Simulation summary

the reaction Ru(cyclo[CCHCHCHCHCH])(tmm)* → Ru(tmm)* + cyclo[CCHCHCHCHCH]* on Ru(0001) (tmm: trimethylenemethane) was studied in RPBE//rev-vdW-DF2, where its activation barrier relative to the adsorbed reactant equals 0.79 eV.

the reaction Mo(cyclo[CCHCHCHCHCH])* → Mo* + cyclo[CCHCHCHCHCH]* on Mo(321) precovered with 7.2 C per nm² (supercell area of 1.11 nm²) was studied in rev-vdW-DF2 (remark: this method missed its lab check on clean surfaces' barriers; the surface itself rearranges; the layer rearranges into a higher form than its reference, and a lower one may exist; the barrier may be far too high, as the path may not begin at the reactant's lowest pose), where its activation barrier relative to the adsorbed reactant equals 1.54 eV and its reverse E_a relative to isolated adsorbed products equals 1.71 eV.